compound	symmetry	system	functional	remark	result	measured
FeRhPt	P4/nmm	-	PBEsol+SOC	-	calculated band gap 0.00 eV	-
AuIn₂	Fm3̄m, #225	-1.5% uniaxial strain along [111]	DFT-LDA	-	density of states within about 0.2 eV of the Fermi level 0.346 states/eV per atom; mean Fermi velocity 11.47 10⁵ m/s	-
zirconium trisulfide	P2₁/m, #11	+2.25% shear strain between [001] and [010]	GFN1-xTB (tight binding)	doubtful: it relaxed to a cell whose proportions differ from the given one's by over 8%	calculated smallest direct gap 1.173 eV	unstrained ZrS3 (ZrSe3 type, P21/m): smallest direct gap = 2.57 eV (single crystal, E perpendicular to b, optical absorption)
γ′-trinickel aluminide	Pm3̄m, #221	-	r2SCAN meta-GGA	-	energy of formation -0.43 eV/atom	formation enthalpy = -36.6 kcal/mol (L1_2)
TiVWCo₉	R3m, #160	-3.6% biaxial strain in the (11-20) plane, other dimensions held	GGA-PBEsol	-	density of states within about 0.4 eV of the Fermi level 0.986 states/eV per atom; energy relative to the unstrained cell 63.90 meV/atom; mean in-plane stress, positive in tension -28.65 GPa	-
Mg₂ZnSn₃O₆	Cm, #8	-	GGA-PBEsol	-	calculated smallest direct gap 1.735 eV	-
PuIn₂	Cmmm, #65	-	HISS	not the ground state	calculated band gap 0.00 eV	-
Sc₂InAl₂N₅	R3m, #160	at 1.5 GPa	GGA-PBEsol	-	volume 10.3 Å³/atom	-